Compound & Space group & Theory & Result \\
\hline
Sr-Zn-Al compound Sr$_{3}$Zn$_{2}$Al$_{9}$ & Immm & r2SCAN meta-GGA & average QTAIM atomic volume of Sr 18.7 Å³; average QTAIM atomic volume of Zn 21.9 Å³; average QTAIM atomic volume of Al 22.2 Å³ \\
Li$_{4}$MoBr$_{6}$F & F$\bar{4}$3m & r2SCAN+U+rVV10 & average QTAIM atomic volume of Li 3.7 Å³; average QTAIM atomic volume of Mo 15.2 Å³; average QTAIM atomic volume of Br 39.4 Å³; average QTAIM atomic volume of F 20.3 Å³ \\
barium europium vanadium oxide (Ba$_{2}$EuV$_{2}$O$_{8}$) & R$\bar{3}$m & r2SCAN meta-GGA & average QTAIM atomic volume of Ba 22.1 Å³; average QTAIM atomic volume of Eu 19.1 Å³; average QTAIM atomic volume of V 7.4 Å³; average QTAIM atomic volume of O 15.1 Å³ \\
Na-Mg-Sn compound Na$_{2}$MgSn & P6$_{3}$/mmc & r2SCAN meta-GGA & average QTAIM atomic volume of Na 11.4 Å³; average QTAIM atomic volume of Mg 13.2 Å³; average QTAIM atomic volume of Sn 74.3 Å³ \\